Calculated properties

| compound | space group | theory | result |
|---|---|---|---|
| rhombohedral PbHgS2 | R-3m | r²SCAN+rVV10 | D_calc 8.42 g/cm^3; ΔE vs. competing phases 85 meV per atom; cohesive energy of the solid 2.87 eV/atom |
| monoclinic Hf2Zr2N5H (30-1) surface | C2 | GGA-PBEsol | vacuum work function 2.59 eV |
| tetragonal LaRu2Ge2 (001) surface | I4/mmm | RPBE | RPBE-calculated nitrogen adsorption energy ΔE_N* 0.98 eV |
| monoclinic BeV2F12 | P2_1 | r²SCAN+U+rVV10 | heat of formation -2.87 eV/atom |
| Nb10O23 | C2/m | r2SCAN meta-GGA | heat of formation -2.83 eV/atom |
| trigonal Zr3Ta8C7 (0001) surface | P-3m1 | r2SCAN meta-GGA | specific surface energy 3.07 J m⁻² |
| monoclinic Mg15Te4Se11 (10-1) surface | P2_1 | r2SCAN meta-GGA | specific surface energy 0.44 J m⁻² |
| hexagonal Lu3Ti2Pt3 | P6_3/mcm | r2SCAN meta-GGA | heat of formation -1.03 eV/atom |
| tetragonal RhIrP (101) surface | P4_2/mmc | r2SCAN meta-GGA | vacuum work function 4.84 eV |
| cubic Ti8N7 | P4_332 | r2SCAN meta-GGA | net magnetic moment μ 0.00 μB per atom |
| monoclinic NaCa3AlAs2Se2 | C2/c | r²SCAN+rVV10 | net magnetic moment μ 0.00 μB per atom |
| orthorhombic ZnAlP3 | Pnn2 | r2SCAN meta-GGA | net magnetic moment μ 0.00 μB per atom |